DFT results

When the Br interstitial in Ti2N in P42/mnm (energetically preferred site, Br with 8 Ti and 4 N neighbors, referenced to Br2 gas) is calculated with DFT (r2SCAN) (remark: not checked against measurements), the heat of solution without zero-point correction is 3.88 eV and the solution energy E_sol including zero-point energy is 3.91 eV. When neodymium-doped ZrO2, monoclinic P21/c polymorph, 6.25% cation-site substitution, 1.56% of O sites vacant as compensation (epitaxially strained to the (001) plane of the polar phase at 0% biaxial strain, in its own lowest-energy orientation, single Zr30Nd2O63 SQS) is calculated with r2SCAN+rVV10 (remark: not checked against measurements), the pseudocubic lattice parameter, shortest axis is 5.083 Å, the length of the middle pseudocubic axis is 5.293 Å and the longest pseudocubic axis is 5.295 Å. We ran r2SCAN on r2SCAN+rVV10 geometries on a surface Cu atom (bonded to 9 Cu, and to N of the adsorbate; 0.4 Å above the adsorbate-free surface's top heavy atom; one of 3 alike) beside intact adsorbed ZrCp(NMe2)3 on clean Cu(111) (surface concentration Γ = 0.67 nm⁻²) and found that its Cu Bader charge (ground state) is 0.07 e and its Bader charge of Cu with the core hole (hole charge included) is 0.56 e. We ran hybrid DFT (HSE06) on near-interfacial V_O in an amorphous La2O3/HfO2 bilayer, both layers amorphous (at a depth of 5.2 Å in amorphous HfO2 from interface 2, 3-fold coordinated by Hf, E_F = E_VBM of a-La2O3, relative to molecular O2) (remark: one site in one model; includes a wider rearrangement of the stack; not converged with the cell's size; a lower structure may be missing; not checked against measurements) and found that its formation energy of the +2 charge state is -1.04 eV. We ran HISS on an O vacancy near the interface in ZrO2/SiO2/Si(001) (depth 4.7 Å into a-ZrO2 from the second SiO2–ZrO2 interface (interface 3), bonded to 3 Zr) (remark: one site in one model; not converged with the cell's size; the same calculation in HSE06 missed its lab check) and found that its effective correlation energy U for defect charge q = 0 is 0.87 eV. When the reaction N (adatom) + As (top layer) → N (top layer) + As (adatom) (incorporation of an adatom) on adsorbate-free AlAs(110) (1.36 nm² supercell) is calculated with r2SCAN+rVV10 (remark: includes a rearrangement of the surface), the Bader charge of the N atom in the top layer is -2.42 e. We ran r2SCAN molecular dynamics on one impact of a neutral 35 eV Ar atom on bare amorphous Al2O3 (incident along the normal, aimed at a point 0.1 Å from the middle of the widest gap between the top atoms, on a line that passes 0.60 Å from O 1.6 Å below the top and 1.78 Å from Al 1.7 Å below the top, slab at 0 K, depths below the host's highest atom, negative above it) (remark: one trajectory, not a mean; a learned potential made the glass) and found that its rise in potential energy 279.1 fs into the simulation is 11.92 eV. We ran optB88-vdW//rev-vdW-DF2 on the surface step CCH2CHCC* + O* → CCHCHCC* + OH* on the (100) face of iridium (remark: not checked against measurements) and found that its Δ_rE for separately adsorbed species is -0.10 eV. When a ferroelectric o-phase (Pca21) ZrO2 (111) layer between two grounded Ru (0001) contacts (6 cation planes thick, hcp Ru strained to fit the film, abrupt single-domain model, polarization counted from cubic fluorite, with 1/2 O added for each outermost cation at its top interface, polarized toward the top interface) is calculated with r2SCAN+rVV10 (remark: not checked against measurements), the change in conduction band offset at the top electrode relative to the stoichiometric interface is 0.36 eV. We ran rev-vdW-DF2//r2SCAN+rVV10 on the reaction O-Zr(C5H5)(NMe2)(OH)* + H2O → O-Zr(C5H5)(OH)2* + HNMe2 (co-reactant's ligand exchange; following O-H* + ZrCp(NMe2)3 → O-Zr(C5H5)(NMe2)2* + HNMe2 and then O-Zr(C5H5)(NMe2)2* + H2O → O-Zr(C5H5)(NMe2)(OH)* + HNMe2; the grafted Zr is bonded to one O of the surface) on α-cristobalite SiO2(101) with 4.9 single silanols per nm² (1.63 nm² cell) (remark: not checked against measurements) and found that its adsorption energy E_ads of the reactant (negative = exothermic) is -0.70 eV, its ΔE_rxn (separated reactants → separated products) is -0.50 eV, its ΔE_rxn from separated reactants to products still adsorbed on the surface is -1.22 eV and its gaseous product desorption energy is 0.72 eV. We ran rev-vdW-DF2 on the reaction Zr(MeCp)(CH3)* → Zr(CH3)* + (MeCp)* on Al-terminated D023-ZrAl3(110) and found that its breaking Zr-C bond distance at the TS is 3.15 Å, its abs(ν_imag) at the TS, rigid slab is 62 cm^-1, its q_ads(TS), net Bader charge is -0.03 e and its ZPE correction to the forward barrier is -0.14 eV. When the reactant complex of the gas-phase protolysis NbH3F2 + H2 → NbH4F + HF (singlet) is calculated with ωB97M-V//ωB97X-D3(BJ) (remark: not checked against measurements), the ΔH(298 K) relative to separated reactants is -4.0 kJ/mol. When a substitutional Sn impurity at the Al site in MgAl2O4 spinel in Fd-3m is calculated with hybrid DFT (HSE06) (remark: a charge may not be stable; the host's gap may be too narrow; this method missed its lab check), the (-/3-) charge transition level above the VBM is 7.15 eV and the (-/3-) charge transition level below the CBM is 0.04 eV. When a Br atom (no bond to the surface; accepting 2 H bonds from N) of reacted HBr (split into Br (with no bond to the surface) and H (on N)) on amorphous Si3N4 terminated with 4.3 F and 4.3 NH per nm² (surface concentration Γ = 0.86 nm⁻²) is calculated with r2SCAN on r2SCAN+rVV10 geometries (remark: one small patch, and a learned potential made the glass; the surface is metastable, as it has a lower form; other products may be lower), the Br Bader charge (ground state) is -0.71 e, the Bader charge of Br with the core hole (hole charge included) is 0.08 e and the ΔN_Bader of the adsorbate (core-hole state minus ground state, overestimates charge transfer) is 0.21. When the band of the bend of NH bonded to Al and Hf (mixed with the Al-N stretch of NH2 bonded to Al; the lower in wavenumber of 2 such; one mode per cell) at the reacting site after the step N-H* + HfCl4 → N-HfCl3* + HCl on AlN(10-10), with one NH2 on each top Al and one H on each top N (0.9 nm² cell) is calculated with r2SCAN+rVV10 (remark: noisy force constants; the product may have lower forms), the harmonic wavenumber is 754 cm^-1. We ran harmonic transition-state theory on RPBE//rev-vdW-DF2 on the decomposition of surface-bound HCOOH to surface-bound CHOH and O on Mo(321) with 3.0 coadsorbed (CH3)3CN per nm² (supercell area of 1.67 nm²) (remark: the layer has a lower arrangement that the search missed; counts from the reactant's rearranged layer; the search may have missed a lower arrangement of the layer; any barrier to entering the layer is left out) and found that its log10 of the reactive sticking coefficient at 300 °C, neglecting site blocking by the layer is -11.1. We ran collision-limit rate theory on r2SCAN-D4//ωB97X-D3(BJ) on the gas-phase ligand exchange Ta(CH3)2F3 + Al(CH3)3 → Ta(CH3)3F2 + Al(CH3)2F (remark: not checked against measurements; no saddle was found, and the real rate may be far lower) and found that its upper-bound log₁₀[k_∞(100 °C)/(cm³ molec⁻¹ s⁻¹)] is -9.5, its upper-bound log₁₀[k_∞(200 °C)/(cm³ molec⁻¹ s⁻¹)] is -9.5, its upper-bound log₁₀[k_∞(300 °C)/(cm³ molec⁻¹ s⁻¹)] is -9.5 and its upper-bound log₁₀[k_∞(400 °C)/(cm³ molec⁻¹ s⁻¹)] is -9.4. We ran B3LYP-D4/C-PCM on the first transition state in water of acid Si-Ge bond hydrolysis in SiH(GeH3)(OH)-GeH3, cluster model of SiGe, with H3O⁺ (3 further explicit waters, etchant at 1 mol/L, direct path with no adduct; at this point: Si-O forms, Si-Ge breaks and H transfer) and found that its Si–Ge distance to the leaving group is 3.350 Å, its imaginary frequency (absolute value) is 53 cm^-1, its incipient Si–O bond length is 1.699 Å and its attack angle relative to the bond to the leaving group is 177 deg. When the recoil ejection of HfBr from the surface of initially bare amorphous HfO2, with O replaced by 2 Br at 0.8 per nm² (HfBr (bridging ligands included) given a 20.77 eV kick normal to and out of the surface, 5 Hf-O and 1 Br-Hf bonds to the surface, Hf lying 1.65 Å below the top atom, 1.19 nm² lateral cell, 0 K, one MD run, desorbing fragment = kicked atoms with retained ligands, minus any fragments that broke loose) is calculated with r2SCAN molecular dynamics (remark: a learned potential made the glass), the μ of the departing fragment within its integration spheres at 14.45 fs is 0.00 μB, the μ of the departing fragment within its integration spheres at 28.78 fs is 0.00 μB, the μ of the departing fragment within its integration spheres at 43.64 fs is 0.00 μB, the μ of the departing fragment within its integration spheres at 58.91 fs is 0.00 μB, the μ of the departing fragment within its integration spheres at 76.95 fs is 0.00 μB and the μ of the departing fragment within its integration spheres at 95.16 fs is 0.00 μB. We ran DFT (PBEsol) on randomly distributed substitutional Cu on Al sites in Al in Fm-3m (N_defects/N_sites = 25.0/100) and found that its rms displacement u_rms of atoms from their lattice sites is 0.12 Å and its largest principal strain against the perfect crystal at equal volume, in any cell, uncertain by up to 2 points is 0.6 %. We ran PBEsol on r2SCAN geometries on H on O's site (1.5 Å into the amorphous Al2O3 from the electrode's outer plane; nearest its centre are H at 0.0 Å, W at 1.8 Å and Al at 1.8 Å) in a stack of amorphous Al2O3 between W(110) electrodes with 6.2 more O per nm² (remark: atoms' shifts narrowly missed their lab check; one small model of the interface; the stack has a lower, rebuilt form; includes a wider rearrangement of the stack; atoms move off their sites) and found that its defect-induced ΔE_B(O 1s) (initial state, one atom 2.8 Å from the defect center, lower of 2 distinct values there) is 0.04 eV, its defect-induced initial-state O 1s binding-energy shift for one atom 2.8 Å from the defect center (higher-valued of 2 site types at that distance) is 0.52 eV, its defect-induced ΔE_B(W 4f) (initial state, averaged over 2 atoms 2.9 Å from the defect center) is 0.07 eV, its defect-induced O 1s core-level binding-energy shift without final-state effects, for an individual atom 2.9 Å from the defect centre is -0.04 eV, its defect-induced Al 2p core-level binding-energy shift without final-state effects, for an individual atom 3.1 Å from the defect centre is -0.09 eV and its defect-induced O 1s core-level binding-energy shift without final-state effects, for an individual atom 3.3 Å from the defect centre is -0.05 eV. When the vacancy-W pair (V_{Zr}–W_{Hf}) in HfZrO4 in Pc (polar orthorhombic phase, Hf and Zr in alternate (001) planes, charge -3, spin 1/2, about C1 symmetry, nucleus: Zr with 7 O at 2.03 to 2.26 Å, 3.75 Å from the atom with the most spin) is calculated with PBEsol on HSE06 geometries (remark: hardly checked against measurements for such a metal; the isotropic part is numerically unsure by about 3 MHz; the isotropic part lacks core polarization), the isotropic hyperfine parameter a for zirconium-91 is -7.47 MHz. We ran DFT (r2SCAN) on an O atom (bonded to 1 In and 3 Zn; 2.74 Å from the defect) at interstitial H (charge -1; as a hydroxyl; nearest metals Zn at 2.3 Å, Zn at 2.3 Å, Zn at 2.5 Å, Zn at 2.5 Å and In at 2.6 Å) in In-Zn-O in the amorphous phase (In:Zn at. ratio 1:5) (remark: such values missed their lab check; a learned potential made the glass; it may ionize in a larger cell; metals trap two of the electrons, and in HSE06 such forms are almost never as stable as charge +1; the sign means little, as η is near 1) and found that its nuclear quadrupole coupling constant C_Q of ¹⁷O is -3.00 MHz and its electric-field-gradient (EFG) asymmetry η is 0.93. We ran r2SCAN+rVV10 on rev-vdW-DF2 geometries on an ordered monolayer of the silanetriol C18H40O3Si (O-H* + R-Si(OH)3 → O-Si(OH)2R* + H2O, R = octadecyl) on hydroxylated monoclinic ZrO2(-111) with 4.5 bridging OH per nm² (2-molecule cell, 4.51 molecules/nm²) (remark: not checked against measurements; the silanes aren't cross-linked; includes a rearrangement of the surface) and found that its per-molecule reaction energy ΔE_r (from the uncoated surface and gaseous reactant, ΔE_r < 0 favorable) is -2.55 eV.